First-principles data

Task: estimate the RPBE result for the InGa₂As₃(100) surface (I4̄m2) (film thickness 4.2 Å) (remark: doubtful: it includes the strain energy of another functional's geometry).
Answer: E_surf 0.33 J m⁻²

Task: estimate the DFT-PBE result for calcium incorporated on the scandium sublattice in ScAlN₂ (P3m1) (1 out of 9).
Answer: lattice parameter along the a axis 3.340 Å, length of lattice vector c 5.298 Å, mean dopant-site bond length (CN = 4) 2.244 Å and ΔV_atom/V_atom 1.714 %

Task: estimate the DFT-r2SCAN result for Mg substituting for Al in Ga2AlP2As (P3m1) (1 in 4) (remark: doubtful: the moment doesn't fit the electron count, so bands are partly filled on this k-mesh).
Answer: cell spin magnetic moment 0.552 μB and maximum local spin moment 0.083 μB

Q: What does DFT (LDA) give for a neutral Al vacancy in MnFe2Al (R-3m) (32-atom cell, from the pure elements) (remark: doubtful)?
A: The formation energy is 3.88 eV.

Task: estimate the MEAM (force field) result for the Fe₄Ni(100) surface (C2/m) (film thickness 17.5 Å).
Answer: E_surf 2.34 J m⁻²

Q: What does PBE0 give for In3GaN4 (R3m)?
A: The calculated electronic band gap is 1.44 eV.

Task: estimate the DFT-PBE result for a neutral magnesium vacancy defect in MgZnGeO₄ (I2₁2₁2₁) (28-atom supercell).
Answer: mean radial shift ⟨Δr⟩ of the defect's first neighbours (negative if inward) 0.124 Å and largest host-atom relaxation distance 0.285 Å

Q: What does DFT-PBEsol give for the In₃PAsSb(010) surface (Imm2) (film thickness 6.5 Å)?
A: The ⟨d_NN⟩ is 2.628 Å, the slab thickness d between the centres of the outermost atoms is 5.173 Å and the minimum atomic pair distance r_min is 2.543 Å.

Q: What does DFT-r2SCAN give for neutral oxygen in an interstitial position in Ge₂PbC₃ (P3m1) (24-atom supercell)?
A: The density of electronic states g(E) within roughly 0.4 eV on either side of the Fermi level is 0.086 states/eV per atom.

Q: What does DFT-r2SCAN give for the (0001) surface of WCoAl (P3112) (8.5 Å film) (remark: doubtful: it includes the strain energy of another functional's geometry)?
A: The E_surf is 1.86 J m⁻².

Q: What does PBE+D3(BJ) give for a sheet of 3R-TaS2 (R3m) (1 layer)?
A: The energy of cleavage is 0.54 J m⁻².

Q: What does vdW-DF-cx give for a sheet of Pd5AlI2 (I4/mmm) (2 layers)?
A: The density of electronic states g(E) within roughly 0.2 eV on either side of the Fermi level is 0.441 states/eV per atom.